Lu5Ga3 [P63/mcm] by r²SCAN => absorptive part of the interband relative permittivity at 0.5 eV 57, absorptive part of the interband relative permittivity at 0.75 eV 45, absorptive part of the interband relative permittivity at 1 eV 27, absorptive part of the interband relative permittivity at 1.25 eV 24, absorptive part of the interband relative permittivity at 1.5 eV 22, absorptive part of the interband relative permittivity at 2 eV 17